monoclinic HfO2 (space group P21/c), Sn on Hf's site next to interstitial H, net spin 0 μB at charge +1 and 1 μB at charge 0 by r2SCAN meta-GGA (remark: one charge is never the lowest (negative U); from an extrapolated curve; such values missed their lab check) => Franck–Condon relaxation energy in charge state 0 after a vertical transition from charge state +1 0.99 eV, dimensionless Huang–Rhys coupling constant S for the defect relaxing in charge state 0 from its charge +1 geometry 21
α-Al2O3 (space group R-3c), As on Al's site, net spin 0 μB at charge 0 and 1 μB at charge -1 by HISS (remark: such values missed their lab check) => Franck–Condon relaxation energy in charge state 0 after a vertical transition from charge state -1 2.18 eV, dimensionless Huang–Rhys coupling constant S for the defect relaxing in charge state 0 from its charge -1 geometry 66, 1D effective phonon energy ħΩ, charge 0, 0/-1 CCD 29 meV, Franck–Condon relaxation energy in charge state -1 after a vertical transition from charge state 0 2.86 eV, dimensionless Huang–Rhys coupling constant S for the defect relaxing in charge state -1 from its charge 0 geometry 98, 1D effective phonon energy ħΩ, charge -1, 0/-1 CCD 26 meV
4H-silicon carbide (space group P6_3mc, hexagonal), F_{i}–Al_{Si} center, at the h site of Si, total magnetic moment 1 μ_B for q = -1 and 0 μ_B for q = -2 by r2SCAN meta-GGA (remark: one charge is never the lowest (negative U); the pair isn't bound at some charges; from an extrapolated curve; such values missed their lab check) => Franck–Condon relaxation energy in charge state -1 after a vertical transition from charge state -2 0.59 eV, dimensionless Huang–Rhys coupling constant S for the defect relaxing in charge state -1 from its charge -2 geometry 15
diamond cubic silicon (space group Fd-3m, cubic), Cr_{i}–In_{Si} center, total magnetic moment 4 μB for q = +1 and 5 μB for q = 0 by HSE06 hybrid DFT (remark: such values missed their lab check) => Franck–Condon relaxation energy in charge state +1 after a vertical transition from charge state 0 0.09 eV, dimensionless Huang–Rhys coupling constant S for the defect relaxing in charge state +1 from its charge 0 geometry 5.3, 1D effective phonon energy ħΩ, charge +1, +1/0 CCD 17 meV, Franck–Condon relaxation energy in charge state 0 after a vertical transition from charge state +1 0.09 eV, dimensionless Huang–Rhys coupling constant S for the defect relaxing in charge state 0 from its charge +1 geometry 5.3, 1D effective phonon energy ħΩ, charge 0, +1/0 CCD 17 meV